{"formula": "TiSn₃S₈", "sg": "R3̄m, rhombohedral", "case": "substitutional phosphorus impurity at the sulfur site (next to 2 Sn and 1 Ti), sublattice concentration 1/16", "xc": "PBEsol", "substitution energy [eV]": 2.09}
{"formula": "Mn₂IrCoGe₂", "sg": "P6̄m2, hexagonal", "case": "substitutional ruthenium impurity at the iridium site, sublattice concentration 1/6", "xc": "RPBE", "remark": "doubtful: it includes the strain energy of another functional's geometry", "substitution energy [eV]": 0.28}
{"formula": "2H graphite (carbon)", "case": "boron substitutional (site 1 of 2), (0001)-oriented, in-plane biaxial strain of +3%, 1 of 48 sites doped", "xc": "LDA", "remark": "doubtful: it includes the strain energy of another functional's geometry", "substitution energy [eV]": 0.50}
{"formula": "Li4Zn4As3P", "sg": "P-43m", "case": "Cd substituting for Zn, 1 in 8", "xc": "PBEsol", "substitution energy [eV]": 0.27}